## non-crystalline (In₂O₃)₀.₆₈₅(Al₂O₃)₀.₁₆₇(WO₃)₀.₁₄₈
r2SCAN with HSE06's shift results
remark: a learned potential made the glass
calculated Tauc gap: 3.04 eV
n(633 nm): 2.056

## non-crystalline (SiO₂)₀.₉(ZrO₂)₀.₁
r2SCAN with HSE06's shift results
remark: a learned potential made the glass
calculated Tauc gap: 5.88 eV
n(633 nm): 1.516

## amorphous Hf74Si18Mg8 oxide
r2SCAN with HSE06's shift results
remark: a learned potential made the glass
calculated Tauc gap: 5.65 eV
n(633 nm): 1.969

## non-crystalline (SiO₂)₀.₈₄₄(B₂O₃)₀.₁₅₆
r2SCAN with HSE06's shift results
remark: a learned potential made the glass
calculated Tauc gap: 8.10 eV
n(633 nm): 1.458

## amorphous As28Ge21Te29Se22
r2SCAN with HSE06's shift results
remark: a learned potential made the glass; this method failed a lab check: Tauc gap, between like materials
calculated Tauc gap: 0.937 eV

## amorphous Si52Al28Ge20 oxide
r2SCAN with HSE06's shift results
remark: a learned potential made the glass
calculated Tauc gap: 5.53 eV
n(633 nm): 1.536

## non-crystalline (TiO₂)₀.₇₅₃(Nb₂O₅)₀.₁₇₆(WO₃)₀.₀₇₁
r2SCAN with HSE06's shift results
remark: a learned potential made the glass
calculated Tauc gap: 4.05 eV
n(633 nm): 2.324

## non-crystalline (ZrO₂)₀.₉₁(SiO₂)₀.₀₉
r2SCAN with HSE06's shift results
remark: a learned potential made the glass
calculated Tauc gap: 5.16 eV
n(633 nm): 2.118

## non-crystalline Ag₅Sb₆Se₈₉ (at.%)
r2SCAN with HSE06's shift results
remark: a learned potential made the glass; this method failed a lab check: Tauc gap, between like materials
calculated Tauc gap: 1.13 eV

## non-crystalline Si₀.₈₈Ca₀.₁₂O₁.₄₃₈N₀.₂₉₅
r2SCAN with HSE06's shift results
remark: a learned potential made the glass
calculated Tauc gap: 6.07 eV
n(633 nm): 1.599

## non-crystalline (Al₂O₃)₀.₅₀₄(ZrO₂)₀.₄₉₆
r2SCAN with HSE06's shift results
remark: a learned potential made the glass
calculated Tauc gap: 5.44 eV
n(633 nm): 1.891

## non-crystalline (Al₂O₃)₀.₆(HfO₂)₀.₂₄(SrO)₀.₁₆
r2SCAN with HSE06's shift results
remark: a learned potential made the glass
calculated Tauc gap: 5.73 eV
n(633 nm): 1.740